Simulation summary

We ran r²SCAN on Nb at the coincidence interface of Rh(111) with β-Si3N4(0001) (most stable site, one solute atom per 1.56 nm², matched at 25:3 surface cells, rotated by 30°, Si3N4 strained by 2% and 2%) (remark: an idealized interface, with no sites tried inside the Si3N4) and found that its shortest Nb–N interatomic distance involving the solute is 2.04 Å, its shortest Nb–Rh interatomic distance involving the solute is 2.63 Å, its Bader partial charge of the Nb impurity atom is 1.68 e, its Hirshfeld-partitioned magnetic moment of solute Nb is 0.00 μ_B and its atomic volume of the Nb solute (Voronoi) is 14.4 Å³.